First-principles data

- MoSTe on PtSe2: r²SCAN+rVV10 interlayer binding energy 16.68 meV/Å², d_interlayer 3.675 angstrom, interface dipole Δ -0.251 eV
- monolayer WSSe stacked on monolayer PbI2: r²SCAN+rVV10 interlayer binding energy 12.00 meV/Å², d_interlayer 3.653 angstrom, interface dipole Δ 0.037 eV